ordered Sn$_{0.375}$Si$_{0.125}$Ge$_{0.5}$ (space group Amm2, orthorhombic), uniaxially strained by +0.8% along [001] / PBE / density of electronic states g(E) within roughly 0.2 eV on either side of the Fermi level: 0.094 states/eV per atom / E$_{strain}$: 0.328 meV/atom / longitudinal stress in uniaxial tension (+) or compression (−): 0.482 GPa
Ag5CuSn2 (space group Immm), +0.8% biaxial strain in the (010) plane / PBE / density of electronic states g(E) within roughly 0.2 eV on either side of the Fermi level: 0.328 states/eV per atom / E$_{strain}$: 0.548 meV/atom / average of the two in-plane principal stresses (tension taken as positive): 0.583 GPa
B2 PdTi (space group Pm-3m) / PBEsol / density of electronic states g(E) within roughly 0.2 eV on either side of the Fermi level: 1.514 states/eV per atom / avg. Fermi velocity v$_F$: 3.675 10⁵ m/s
TiW$_2$ZrSi$_4$ (space group Pmm2, orthorhombic) / PBE / density of electronic states g(E) within roughly 0.2 eV on either side of the Fermi level: 0.408 states/eV per atom
BaCuRuAs$_2$ (space group I$\bar{4}$m2, tetragonal), uniaxially strained by +3% along [001] / r2SCAN / density of electronic states g(E) within roughly 0.2 eV on either side of the Fermi level: 0.709 states/eV per atom / E$_{strain}$: 3.225 meV/atom / longitudinal stress in uniaxial tension (+) or compression (−): 1.592 GPa
CoAl$_3$ (space group Pm$\bar{3}$m, cubic), +2.4% strain along the [111] axis, no transverse cell relaxation / SCAN / density of electronic states g(E) within roughly 0.2 eV on either side of the Fermi level: 0.352 states/eV per atom / avg. Fermi velocity v$_F$: 5.811 10⁵ m/s
Zr$_2$Si$_3$C$_3$Sn$_2$ (space group P3m1, trigonal), at p = 6 GPa / PBE / density of electronic states g(E) within roughly 0.2 eV on either side of the Fermi level: 0.501 states/eV per atom
VNbN$_2$ (space group P3m1, trigonal), at p = 3 GPa / PBE+SOC / density of electronic states g(E) within roughly 0.2 eV on either side of the Fermi level: 0.537 states/eV per atom / avg. Fermi velocity v$_F$: 2.691 10⁵ m/s